Computed values

Compound; Space group; Method; Pressure coefficient of the highest-frequency mode [cm-1/GPa]; Gruneisen parameter of the highest phonon mode; Lowest Grüneisen parameter among modes from 50 cm-1 upward; Incompressibility [GPa]
NiSnO3 (nickel stannate); R3c, rhombohedral; r2SCAN+U; 4.5; 1.28; 0.64; 194
La2Ni2O5; C2/c, monoclinic; r2SCAN+U; 7.6; 1.49; -1.8; 132